At the DFT-HSE06 level, Mg<sub>5</sub>Zn<sub>2</sub>O<sub>7</sub> in I4/mmm, #139 (at 2.5 GPa) shows a computed minimum vertical band gap of 5.409 eV.

According to DFT-HSE06, K2NiF4-type calcium orthosilicate in I4/mmm, #139 (+4.5% shear strain between [001] and [100]) has a computed minimum vertical band gap of 6.945 eV, a ΔE vs. the undeformed cell of 7.444 meV/atom and a tangential stress of 5.002 GPa.